Computed values

- amorphous InGaZnO4, O atom (bonded to 3 In and 1 Zn; 2.70 Å from the defect) at an O vacancy holding one H (charge -1; as H on metal; the missing O was bonded to 1 In and 3 Zn; nearest metals In at 1.4 Å, Zn at 2.2 Å, Zn at 2.4 Å, Zn at 3.0 Å and In at 3.2 Å): HSE06 on r²SCAN geometries (remark: such values missed their lab check; a learned potential made the glass; metals trap two of the electrons, and in HSE06 such forms are almost never as stable as charge +1; includes a lasting rearrangement of the glass) ¹⁷O quadrupole coupling constant (C_Q) 2.90 MHz
- cubic magnesia (MgO) (space group Fm-3m, no. 225), P atom occupying an O lattice site, charge +2, spin 1/2, about C2 symmetry, nucleus: O with 6 Mg at 2.09 to 2.20 Å, 2.81 Å from the atom with the most spin, mean of 2 alike: hybrid DFT (HSE06) (remark: this charge is never the stable one) isotropic hyperfine parameter a for ¹⁷O -15.8 MHz, oxygen-17 anisotropic hyperfine constant b, defined by A∥ = a + 2b -8.54 MHz, eQV_zz/h at the ¹⁷O nucleus 1.03 MHz, quadrupole asymmetry parameter 0.71, site spin magnetisation (Voronoi-cell integration) 0.051 electrons, integrated s spin density inside the atomic PAW sphere 0.002 electrons
- 6-atom Ta nanocluster on the CH3-capped Si(111) surface, one CH3 per top Si atom, most stable cluster geometry obtained, surface reaction not included: rev-vdW-DF2 (remark: the same calculation in r2SCAN+rVV10 missed its lab check) energy per atom relative to the bulk metal 3.14 eV, E_b = (E_slab + n E_atom − E_cluster/slab)/n 5.12 eV
- reaction 5/4 [Al(N(CH3)2)3]2(g) + NiCp(NO)(g) + 1/10 H2(g) → NiAl(s) + 1/2 Al(N(CH3)2)3(g) + AlCp(g) + 3/5 HN(CH3)2(g) + 27/5 CH3NCH2(g) + NH3(g) + H2O(g): RPBE//rev-vdW-DF2 (remark: this method missed its lab check, putting depositions too far uphill) reaction energy from total electronic energies 3.75 eV, reaction free energy ΔG(T = 200 °C, p_i = 1 bar for each gas) -2.61 eV, reaction free energy ΔG(T = 300 °C, p_i = 1 bar for each gas) -3.81 eV, reaction free energy ΔG(T = 400 °C, p_i = 1 bar for each gas) -5.01 eV